Computed values

1. gamma-phosphorus(V) nitride, [100] axis strained by -3%, remaining dimensions unchanged: PET-MAD-S 1.6 (machine-learned potential) strain-induced change in total energy 23.50 meV per atom, σ (uniaxial, tension positive) -27.78 GPa
2. MgSbSe2I in C2/m, -0.8% uniaxial strain along [100]: r2SCAN meta-GGA strain-induced change in total energy 0.222 meV per atom, σ (uniaxial, tension positive) -0.323 GPa